First-principles data

| Crystal | Symmetry | System | Method | Remark | Result |
|---|---|---|---|---|---|
| Na2UF8 | I4/mmm | - | PBEsol+U+SOC | - | hole mass (harmonic mean over directions) 4.363 m_e |
| InB3N4 | Cm | - | LDA | doubtful: the gap is so narrow that the bands may be inverted | hole mass (harmonic mean over directions) 0.327 m_e |
| ScOBr | Pmmn | - | rev-vdW-DF2 | - | hole mass (harmonic mean over directions) 1.581 m_e |
| C22H25Br2NO2S2Ge | P-1 | - | rVV10 | - | hole mass (harmonic mean over directions) 3.166 m_e; shear modulus (Hill average) 4.06 GPa; Young's modulus (Hill average) 10.83 GPa; Poisson's ratio (Hill average) 0.333 |
| beta-O | - | biaxially strained by +1% in the (0001) plane | r2SCAN+D3(BJ) | doubtful: two programs disagree under rVV10 | hole mass (harmonic mean over directions) 4.815 m_e |
| NaLi2Rh3S6 | R-3 | +1.6% uniaxial strain along [0001] | vdW-DF-cx | - | hole mass (harmonic mean over directions) 1.333 m_e |
| Mg2SiS4 | P-3m1 | - | GLLB-SC | - | hole mass (harmonic mean over directions) 2.809 m_e |
| Ga2TeSe4 | C2/m | - | r2SCAN+D3(BJ) | - | hole mass (harmonic mean over directions) 0.512 m_e |